Calculations on anti-CdCl2-type Cs2O (R-3m) (-1.2% biaxial strain in the (0001) plane) with DFT-PBEsol yield a lowest optical phonon at the zone centre (negative if imaginary) of 50.92 cm⁻¹, a mean electronic relative permittivity of 4.720 and a long-wavelength refractive index (mean over directions) of 2.172.